Computed values

| Compound | Theory | Energy barrier measured from the isolated adsorbed reactants [eV] |
|---|---|---|
| the reaction Ru(EtCp)2* + O* → Ru(cyclo[C(CH2CH3)CCHCHCH])(EtCp)* + OH* on Ru(10-15) | RPBE//rev-vdW-DF2 | 1.22 |